Simulation summary

* Mg2Hg2SSe3 in P3m1: HSE06 ΔE_f -0.85 eV/atom
* hexagonal SrLi6Zn4 in P-6m2, same cell size and shape as SrMg6Zn4: HISS calculated VBM–CBM gap 0.00 eV
* BaLaMn2S5 in P4/mmm: OFR2 (remark: doubtful: it includes the strain energy of another functional's geometry) ΔE_f -1.57 eV/atom
* tetragonal MgTe in I-4m2, same cell size and shape as MnTe: HSE12s calculated VBM–CBM gap 3.36 eV; vs experimental value: unstrained MgTe (phase not stated): band gap = 3.6 eV
* tetragonal Mg2HfIn in P4/mmm: SCAN+rVV10 atomic volume 20.5 Å³ per atom
* monoclinic CdBi2S4 in C2/m: mBEEF calculated VBM–CBM gap 1.79 eV
* tetragonal WNi2Ga in P4/mmm: LDA+SOC N(E) within ~0.2 eV of E_F 0.826 states/eV per atom, average v_F 3.762 10⁵ m/s
* rhombohedral Nb3Mo3PbGe in R3, +3% [0001] uniaxial strain: LDA N(E) within ~0.2 eV of E_F 0.460 states/eV per atom
* Ru3CuCo3 in R3m: PET-OMat-S (machine-learned potential) atomic volume 12.5 Å³ per atom
* PbCd2SnSe4 in Pmmm: HSE06 calculated VBM–CBM gap 0.00 eV
* tetragonal CoAl8 in I4/mmm: SevenNet-0 (machine-learned potential) ΔE_f -0.10 eV/atom
* Ta2Ru7Co in P3m1: PET-OMat-S (machine-learned potential) lowest ω_opt(Γ) (< 0 if imaginary) 25.47 cm^-1
* hexagonal MnAl6Sn2 in P-62m: r2SCAN total magnetic moment per atom 0.08 μB/atom
* W4S2Te3Se3 in Pm: r2SCAN calculated VBM–CBM gap 0.86 eV
* tetragonal Co2NbGe2 in P4/mbm: AM05 (remark: doubtful) N(E) within ~0.2 eV of E_F 0.812 states/eV per atom
* triclinic C20H20S2 in P-1: HSE06+D3 longest C bond length in the first coordination shell 1.500 angstrom
* orthorhombic La2CuO4: SevenNet-0 (machine-learned potential) ΔE_f -2.62 eV/atom
* tetragonal CdAl2O4 in P-42m: r2SCAN calculated smallest direct gap 3.048 eV
* monoclinic ordered YAgSe0.75S0.25Te in Pm, +1.8% [001]/[010] shear strain: HSE06 average distance from each atom to its closest neighbor 2.809 angstrom, shortest Se–neighbor distance in the first coordination shell 2.762 angstrom, longest Se bond length in the first coordination shell 3.406 angstrom
* rhombohedral Ta2W4Mo in R-3m, -2.4% [0001] uniaxial strain: r2SCAN N(E) within ~0.2 eV of E_F 0.384 states/eV per atom, energy relative to the unstrained structure 8.143 meV/atom, uniaxial normal stress (compression negative) -7.075 GPa
* beta-PbO2, biaxial ε_∥ = +2%, (001) plane: SCAN+rVV10 reflectance at 589 nm 20.29 %, optical constant n at 589 nm 2.444, absorption index k at 589 nm 0.635, optical constant n at 193 nm 1.737, absorption index k at 193 nm 0.810; vs experimental value: unstrained PbO2 (plattnerite, P42/mnm): refractive index = 2.3 (at 671 nm, nearly opaque, no birefringence seen)
* rhombohedral FeCuO3 in R-3: PET-OMat-S (machine-learned potential) (remark: without LO-TO splitting) ω_max(Γ) 552 cm^-1
* UOs2 in Fd-3m: PET-OMat-S (machine-learned potential) ΔE_f -0.10 eV/atom
* rhombohedral CaYPTe in R3m: HSE12 average electron effective mass 0.31 mₑ